Q: What does PBEsol give for tetragonal Fr₅CuO₂S [P4/mmm]?
A: The computed smallest direct gap is 0.398 eV.

Q: What does r2SCAN+D3(BJ) give for rhombohedral Al₂TeSe [R3m]?
A: The volume is 28.0 Å³/atom.